Computed values

| compound | symmetry | system | functional | remark | result |
|---|---|---|---|---|---|
| cesium thallium trichloride | Fm-3m | - | r2SCAN | - | lattice constant a 11.17 Å; density 4.226 g/cm³; mean distance to the nearest neighbour 2.914 Å; shortest distance from Cl to its first shell of neighbours 2.607 Å; longest distance from Cl to its first shell of neighbours 2.607 Å |
| CdSn2CuO4 | P4mm | at 2 GPa | optB88-vdW | doubtful | density of states within about 0.2 eV of the Fermi level 0.207 states/eV per atom |